Q: What does hybrid DFT (HSE06) give for a Ge dopant on a Li site in ferroelectric lithium niobate (with the pure elements as reservoirs) (remark: not checked against measurements)?
A: The formation energy ΔEf with the Fermi level at the center of the bandgap is -0.03 eV.

Q: What does DFT (r2SCAN) give for a defect pair of a Cl dopant on an O site and a Sr dopant on a Zr site in monoclinic zirconia (No. 14) (charge +3, on the O site with 3 Zr at 2.05 to 2.16 Å) (remark: such values missed their lab check)?
A: The O 1s binding energy shift relative to defect-free bulk in the initial-state approximation (single atom 1.6 Å from the defect centre) is 2.75 eV, the O 1s binding energy shift relative to defect-free bulk in the initial-state approximation (single atom 1.7 Å from the defect centre) is 2.71 eV, the oxygen 1s initial-state chemical shift in binding energy, referenced to the perfect lattice and averaged over the 2 atoms in the lower-valued of 2 distinct sets lying 3.1 Å from the centre of the defect is 0.10 eV, the O 1s BE shift vs. defect-free bulk in the initial-state approximation (single atom 3.1 Å from the defect centre, higher-valued of 2 environments at this distance) is 0.83 eV, the O 1s binding energy shift relative to defect-free bulk in the initial-state approximation (single atom 3.2 Å from the defect centre) is 0.76 eV and the initial-state O 1s core-level binding-energy shift relative to the perfect crystal (single atom 3.4 Å from the defect center, lower value of the 2 inequivalent sites at that distance) is 0.02 eV.

Q: What does r2SCAN ΔSCF on r2SCAN+rVV10 geometries give for a surface N atom (bonded to 3 Ga, and to C of the adsorbate; 0.1 Å above the adsorbate-free surface's top heavy atom) beside reacted Pt(MeCp)Me3 (split into C8H13Pt (on Ga and N) and CH3 (on Ga)) on clean (10-10) surface of GaN (coverage 1.01 per nm²) (remark: its lab check passed, but had no case like this; other products may be lower)?
A: The N 1s BE (vs. E_vac of the adsorbate-free surface, one-point calibration to experiment) is 403.03 eV, the N 1s BE shift from the substrate signal is 1.24 eV, the initial-state contribution to the substrate-referenced nitrogen 1s binding-energy shift is 1.00 eV and the N 1s XPS shift due to final-state effects, measured from the substrate's own peak is 0.24 eV.

Q: What does r2SCAN+rVV10 on rev-vdW-DF2 geometries give for an ordered monolayer of the phosphonic acid C12H27O3P (R-PO(OH)2 → RPO3H* + ½ H2, R = dodecyl) on adsorbate-free Ru(0001) surface (3.97 molecules per nm², 1 per cell) (remark: this kind of calculation missed its lab check; such changes were mostly too negative)?
A: The ΔWF upon coating is -2.57 eV.